Calculated properties

## amorphous indium gallium zinc oxide with an atomic ratio of In:Ga:Zn = 3:2:1, In atom (bonded to 5 O at 2.06 to 2.22 Å), non-defective cell, melt-quench realization 8
LAK on r2SCAN geometries results
remark: such values missed their lab check, which had only other elements; a learned potential made the glass
¹¹⁵In nuclear quadrupole coupling constant (C_Q): -163 MHz

## amorphous indium gallium zinc oxide with an atomic ratio of In:Ga:Zn = 5:1:3, In atom (with a share of the trapped electrons; neighbours O at 2.16, 2.20, 2.28 and 2.30 Å; nearest metal Zn at 2.80 Å; 1.94 Å from the defect) at an O vacancy (charge 0; the missing O was bonded to 2 In and 2 Zn; nearest metals Zn at 1.5 Å, In at 1.9 Å, In at 2.0 Å, Zn at 2.9 Å and Zn at 3.5 Å)
r2SCAN results
remark: such values missed their lab check, which had only other elements; a learned potential made the glass; the structure isn't a minimum in HSE06
¹¹⁵In nuclear quadrupole coupling constant (C_Q): -201 MHz
quadrupolar asymmetry: 0.64

## amorphous In-Ga-Zn oxide (In:Ga:Zn = 1:1:2), In atom (bonded to 5 O and 1 H; to 6 O without the defect; 2.02 Å from the defect) at an O vacancy with one H 4.3 Å away (charge -1; as H on metal; the missing O was bonded to 2 In and 2 Zn; the metals nearest to the vacant site are In at 1.7 Å, Zn at 1.9 Å, Zn at 2.0 Å, Zn at 2.6 Å and Zn at 3.3 Å)
r2SCAN results
remark: such values missed their lab check, which had only other elements; a learned potential made the glass; it may ionize in a larger cell; metals trap two of the electrons, and in HSE06 such forms are almost never as stable as charge +1; includes a lasting rearrangement of the glass
¹¹⁵In nuclear quadrupole coupling constant (C_Q): 199 MHz
quadrupolar asymmetry: 0.79

## amorphous In-Zn oxide (In:Zn = 1:2), In atom (bonded to 5 O; to 6 O without the defect; 2.88 Å from the defect) at interstitial H (charge -1; as a hydroxyl; nearest metals Zn at 2.2 Å, Zn at 2.5 Å, Zn at 2.6 Å, In at 2.8 Å and In at 2.9 Å)
HSE06 on r2SCAN geometries results
remark: such values missed their lab check, which had only other elements; a learned potential made the glass; it may ionize in a larger cell; metals trap two of the electrons, and in HSE06 such forms are almost never as stable as charge +1
¹¹⁵In nuclear quadrupole coupling constant (C_Q): -246 MHz

## amorphous indium gallium zinc oxide with an atomic ratio of In:Ga:Zn = 4:1:1, In atom (bonded to 5 O; to 6 O without the defect; 2.84 Å from the defect) at an O vacancy (charge +2; the missing O was bonded to 3 In; nearest metals In at 2.3 Å, In at 2.4 Å, In at 2.8 Å, In at 3.6 Å and In at 3.6 Å)
HSE06 on r2SCAN geometries results
remark: such values missed their lab check, which had only other elements; a learned potential made the glass; includes a lasting rearrangement of the glass
¹¹⁵In nuclear quadrupole coupling constant (C_Q): -317 MHz

## amorphous indium gallium zinc oxide with an atomic ratio of In:Ga:Zn = 1:1:4, In atom (bonded to 4 O; 3.53 Å from the defect) at an O vacancy holding two H (charge +2; as one H on metal and a hydroxyl; the missing O was bonded to 1 In, 1 Ga and 2 Zn; nearest metals Ga at 1.9 Å, Zn at 2.0 Å, In at 2.6 Å, Ga at 3.3 Å and Zn at 3.5 Å)
r2SCAN results
remark: such values missed their lab check, which had only other elements; a learned potential made the glass; the structure isn't a minimum in HSE06
¹¹⁵In nuclear quadrupole coupling constant (C_Q): -174 MHz
quadrupolar asymmetry: 0.41

## amorphous indium gallium oxide with an atomic In:Ga ratio of 2:1, In atom (with a share of the trapped electrons; neighbours O at 2.16, 2.21, 2.39 and 2.52 Å; nearest metal In at 3.09 Å; 2.83 Å from the defect) at interstitial H (charge -1; as a hydroxyl; nearest metals In at 2.5 Å, Ga at 2.7 Å, In at 2.8 Å, In at 2.8 Å and Ga at 2.9 Å)
HSE06 on r2SCAN geometries results
remark: such values missed their lab check, which had only other elements; a learned potential made the glass; it may ionize in a larger cell; metals trap two of the electrons, and in HSE06 such forms are almost never as stable as charge +1; includes a lasting rearrangement of the glass
¹¹⁵In nuclear quadrupole coupling constant (C_Q): -331 MHz
quadrupolar asymmetry: 0.44

## amorphous indium zinc oxide with an atomic In:Zn ratio of 5:1, In atom (bonded to 5 O at 2.05 to 2.39 Å), non-defective cell, melt-quench realization 3
r2SCAN with semicore states results
remark: such values missed their lab check, which had only other elements; a learned potential made the glass
¹¹⁵In nuclear quadrupole coupling constant (C_Q): -341 MHz

## amorphous indium gallium oxide with an atomic In:Ga ratio of 3:1, In atom (with a share of the trapped electrons; neighbours O at 2.11, 2.13, 2.16 and 2.40 Å; nearest metal In at 2.86 Å; 1.75 Å from the defect) at an O vacancy with one H 3.2 Å away (charge -1; as H on metal; the missing O was bonded to 4 In; the metals nearest to the vacant site are In at 1.8 Å, In at 1.8 Å, In at 2.4 Å, In at 3.8 Å and In at 3.8 Å)
LAK on r2SCAN geometries results
remark: such values missed their lab check, which had only other elements; a learned potential made the glass; metals trap two of the electrons, and in HSE06 such forms are almost never as stable as charge +1
¹¹⁵In nuclear quadrupole coupling constant (C_Q): -345 MHz
quadrupolar asymmetry: 0.64

## amorphous indium gallium zinc oxide with an atomic ratio of In:Ga:Zn = 1:2:1, In atom (bonded to 6 O; to 5 O without the defect; 2.51 Å from the defect) at interstitial H (charge -1; as a hydroxyl; nearest metals Ga at 2.3 Å, Ga at 2.4 Å, In at 2.5 Å, Ga at 2.6 Å and In at 2.9 Å)
HSE06 on r2SCAN geometries results
remark: such values missed their lab check, which had only other elements; a learned potential made the glass; metals trap two of the electrons, and in HSE06 such forms are almost never as stable as charge +1; includes a lasting rearrangement of the glass
¹¹⁵In nuclear quadrupole coupling constant (C_Q): 241 MHz

## amorphous In-Ga oxide (In:Ga = 1:5), In atom (bonded to 6 O; to 5 O without the defect; 3.96 Å from the defect) at interstitial H (charge +1; as a hydroxyl; nearest metals Ga at 2.5 Å, In at 2.6 Å, Ga at 2.6 Å, Ga at 2.7 Å and In at 2.8 Å)
HSE06 on r2SCAN geometries results
remark: such values missed their lab check, which had only other elements; a learned potential made the glass
¹¹⁵In nuclear quadrupole coupling constant (C_Q): 286 MHz

## glassy In₂O₃, In atom (bonded to 4 O and 1 H; to 5 O without the defect; 2.04 Å from the defect) at an O vacancy holding two H (charge 0; as two H on metals; the missing O was bonded to 3 In; nearest metals In at 2.2 Å, In at 2.3 Å, In at 2.4 Å, In at 3.2 Å and In at 3.2 Å)
r2SCAN results
remark: such values missed their lab check, which had only other elements; a learned potential made the glass
¹¹⁵In nuclear quadrupole coupling constant (C_Q): -261 MHz
quadrupolar asymmetry: 0.10

## amorphous indium gallium zinc oxide with an atomic ratio of In:Ga:Zn = 1:4:1, In atom (bonded to 5 O and 1 H; to 6 O without the defect; 2.21 Å from the defect) at an O vacancy holding one H (charge +1; as H on metal; the missing O was bonded to 1 In, 1 Ga and 2 Zn; nearest metals Zn at 1.9 Å, Zn at 1.9 Å, In at 2.2 Å, Ga at 2.5 Å and Ga at 3.6 Å)
LAK on r2SCAN geometries results
remark: such values missed their lab check, which had only other elements; a learned potential made the glass
¹¹⁵In nuclear quadrupole coupling constant (C_Q): 256 MHz

## amorphous In-Ga-Zn oxide (In:Ga:Zn = 5:1:6), In atom (bonded to 6 O at 2.11 to 2.36 Å), defect-free, quenched sample 7
r2SCAN with semicore states results
remark: such values missed their lab check, which had only other elements; a learned potential made the glass; the sign means little, as η is near 1
¹¹⁵In nuclear quadrupole coupling constant (C_Q): 179 MHz

## amorphous indium zinc oxide with an atomic In:Zn ratio of 2:1, In atom (bonded to 6 O; to 4 O without the defect; 3.90 Å from the defect) at an O vacancy (charge +2; the missing O was bonded to 3 In; nearest metals In at 2.0 Å, In at 2.5 Å, In at 3.4 Å, In at 3.5 Å and In at 3.7 Å)
r2SCAN results
remark: such values missed their lab check, which had only other elements; a learned potential made the glass
¹¹⁵In nuclear quadrupole coupling constant (C_Q): 255 MHz
quadrupolar asymmetry: 0.28

## amorphous indium gallium zinc oxide with an atomic ratio of In:Ga:Zn = 10:1:1, In atom (bonded to 5 O; 3.45 Å from the defect) at an O vacancy (charge +2; the missing O was bonded to 2 In and 1 Ga; nearest metals Ga at 2.1 Å, In at 2.4 Å, In at 2.4 Å, Zn at 2.9 Å and In at 3.5 Å)
r2SCAN results
remark: such values missed their lab check, which had only other elements; a learned potential made the glass; the sign means little, as η is near 1
¹¹⁵In nuclear quadrupole coupling constant (C_Q): -163 MHz
quadrupolar asymmetry: 0.99

## amorphous indium gallium oxide with an atomic In:Ga ratio of 1:1, In atom (bonded to 5 O; to 6 O without the defect; 2.64 Å from the defect) at an O vacancy holding one H (charge +1; as H on metal; the missing O was bonded to 3 In and 1 Ga; nearest metals Ga at 1.9 Å, In at 2.3 Å, In at 2.6 Å, In at 2.7 Å and Ga at 3.6 Å)
r2SCAN results
remark: such values missed their lab check, which had only other elements; a learned potential made the glass
¹¹⁵In nuclear quadrupole coupling constant (C_Q): 199 MHz
quadrupolar asymmetry: 0.62

## amorphous indium gallium zinc oxide with an atomic ratio of In:Ga:Zn = 3:1:2, In atom (bonded to 5 O; to 6 O without the defect; 2.45 Å from the defect) at an O vacancy (charge 0; the missing O was bonded to 3 In and 1 Ga; nearest metals In at 1.5 Å, Ga at 1.8 Å, In at 2.3 Å, In at 2.4 Å and Zn at 3.0 Å)
r2SCAN results
remark: such values missed their lab check, which had only other elements; a learned potential made the glass; it may ionize in a larger cell
¹¹⁵In nuclear quadrupole coupling constant (C_Q): -125 MHz
quadrupolar asymmetry: 0.73

## amorphous In-Ga-Zn oxide (In:Ga:Zn = 1:3:6), In atom (bonded to 5 O; 3.52 Å from the defect) at an O vacancy (charge 0; the missing O was bonded to 3 In and 1 Zn; nearest metals In at 2.0 Å, Zn at 2.4 Å, In at 2.5 Å, In at 2.5 Å and In at 3.0 Å)
HSE06 on r2SCAN geometries results
remark: such values missed their lab check, which had only other elements; a learned potential made the glass; it may ionize in a larger cell
¹¹⁵In nuclear quadrupole coupling constant (C_Q): -127 MHz

## amorphous indium gallium zinc oxide with an atomic ratio of In:Ga:Zn = 3:1:1, In atom (bonded to 5 O; to 6 O without the defect; 2.68 Å from the defect) at an O vacancy (charge +2; the missing O was bonded to 2 In and 2 Zn; nearest metals Zn at 2.2 Å, In at 2.5 Å, Zn at 2.6 Å, In at 2.7 Å and Zn at 3.6 Å)
LAK on r2SCAN geometries results
remark: such values missed their lab check, which had only other elements; a learned potential made the glass
¹¹⁵In nuclear quadrupole coupling constant (C_Q): 172 MHz

## a-InGaZnO₄ at a low density of 5.24 g/cm³, In atom (bonded to 5 O; 2.75 Å from the defect) at an O vacancy with one H 2.6 Å away (charge -1; as H on metal; the missing O was bonded to 2 In and 2 Zn; the metals nearest to the vacant site are In at 1.6 Å, In at 2.0 Å, Zn at 2.2 Å, Zn at 2.3 Å and Ga at 3.4 Å)
r2SCAN results
remark: such values missed their lab check, which had only other elements; a learned potential made the glass; metals trap two of the electrons, and in HSE06 such forms are almost never as stable as charge +1
¹¹⁵In nuclear quadrupole coupling constant (C_Q): 247 MHz
quadrupolar asymmetry: 0.22

## amorphous indium zinc oxide with an atomic In:Zn ratio of 1:1, In atom (bonded to 6 O; 3.72 Å from the defect) at an O vacancy (charge 0; the missing O was bonded to 2 In and 2 Zn; nearest metals In at 1.7 Å, In at 2.0 Å, Zn at 2.1 Å, Zn at 2.5 Å and In at 3.6 Å)
LAK on r2SCAN geometries results
remark: such values missed their lab check, which had only other elements; a learned potential made the glass
¹¹⁵In nuclear quadrupole coupling constant (C_Q): 161 MHz

## amorphous In-Zn oxide (In:Zn = 1:5), In atom (bonded to 5 O; 3.31 Å from the defect) at an O vacancy (charge +2; the missing O was bonded to 1 In and 3 Zn; nearest metals Zn at 2.0 Å, Zn at 2.2 Å, Zn at 2.5 Å, In at 2.6 Å and In at 3.3 Å)
r2SCAN results
remark: such values missed their lab check, which had only other elements; a learned potential made the glass
¹¹⁵In nuclear quadrupole coupling constant (C_Q): -152 MHz
quadrupolar asymmetry: 0.68

## amorphous indium gallium zinc oxide with an atomic ratio of In:Ga:Zn = 2:1:3, In atom (bonded to 6 O; 3.86 Å from the defect) at an O vacancy holding one H (charge -1; as H on metal; the missing O was bonded to 2 In and 2 Zn; nearest metals Zn at 1.8 Å, Zn at 1.9 Å, In at 2.4 Å, In at 3.1 Å and Zn at 3.5 Å)
LAK on r2SCAN geometries results
remark: such values missed their lab check, which had only other elements; a learned potential made the glass; the structure isn't a minimum in HSE06; it may ionize in a larger cell; metals trap two of the electrons, and in HSE06 such forms are almost never as stable as charge +1; the sign means little, as η is near 1
¹¹⁵In nuclear quadrupole coupling constant (C_Q): 166 MHz

## amorphous indium gallium oxide with an atomic In:Ga ratio of 1:2, In atom (with a share of the trapped electrons; neighbours O at 2.16, 2.23, 2.31, 2.31 and 2.51 Å; nearest metal Ga at 2.61 Å; 3.75 Å from the defect) at interstitial H (charge -1; as a hydroxyl; nearest metals Ga at 2.3 Å, In at 2.5 Å, In at 2.5 Å, In at 2.8 Å and Ga at 3.1 Å)
HSE06 on r2SCAN geometries results
remark: such values missed their lab check, which had only other elements; a learned potential made the glass; metals trap two of the electrons, and in HSE06 such forms are almost never as stable as charge +1; includes a lasting rearrangement of the glass
¹¹⁵In nuclear quadrupole coupling constant (C_Q): -276 MHz
quadrupolar asymmetry: 0.81

## amorphous indium gallium zinc oxide with an atomic ratio of In:Ga:Zn = 2:3:1, In atom (bonded to 5 O at 2.10 to 2.16 Å), non-defective cell, melt-quench realization 6
LAK on r2SCAN geometries results
remark: such values missed their lab check, which had only other elements; a learned potential made the glass
¹¹⁵In nuclear quadrupole coupling constant (C_Q): 116 MHz

## amorphous indium gallium zinc oxide with an atomic ratio of In:Ga:Zn = 4:2:3, In atom (bonded to 5 O; 2.95 Å from the defect) at an O vacancy holding one H (charge -1; as H on metal; the missing O was bonded to 1 In, 1 Ga and 2 Zn; nearest metals Ga at 1.7 Å, Zn at 1.9 Å, Zn at 1.9 Å, In at 2.6 Å and Ga at 3.2 Å)
HSE06 on r2SCAN geometries results
remark: such values missed their lab check, which had only other elements; a learned potential made the glass; metals trap two of the electrons, and in HSE06 such forms are almost never as stable as charge +1
¹¹⁵In nuclear quadrupole coupling constant (C_Q): 214 MHz

## amorphous indium gallium zinc oxide with an atomic ratio of In:Ga:Zn = 2:1:2, In atom (bonded to 6 O at 2.05 to 2.43 Å), non-defective cell, melt-quench realization 6
r2SCAN with semicore states results
remark: such values missed their lab check, which had only other elements; a learned potential made the glass
¹¹⁵In nuclear quadrupole coupling constant (C_Q): -317 MHz

## amorphous indium gallium zinc oxide with an atomic ratio of In:Ga:Zn = 2:1:1, In atom (with a share of the trapped electrons; neighbours O at 2.09, 2.10, 2.21, 2.32 and 2.49 Å; nearest metal In at 2.89 Å; 4.07 Å from the defect) at interstitial H (charge -1; as a hydroxyl; nearest metals Zn at 2.6 Å, In at 2.7 Å, In at 3.0 Å, In at 3.1 Å and In at 3.1 Å)
LAK on r2SCAN geometries results
remark: such values missed their lab check, which had only other elements; a learned potential made the glass; metals trap two of the electrons, and in HSE06 such forms are almost never as stable as charge +1; includes a lasting rearrangement of the glass
¹¹⁵In nuclear quadrupole coupling constant (C_Q): 267 MHz
quadrupolar asymmetry: 0.58